r²SCAN gives HfCo4Si2 [P4_2/mnm] a ρλ along the worst axis of 15.2 ×10⁻¹⁶ Ω m² and a transport spin polarisation of 59 %.
r²SCAN gives NdNi2Ge2 [I4/mmm] a ρλ along the worst axis of 12.7 ×10⁻¹⁶ Ω m².
r²SCAN predicts that Y3RhGa3Si2 [P-62m] has a ρλ along the worst axis of 39.4 ×10⁻¹⁶ Ω m².
r²SCAN predicts that Hf2MoPd [P4/mmm] has a ρλ along the worst axis of 17.6 ×10⁻¹⁶ Ω m².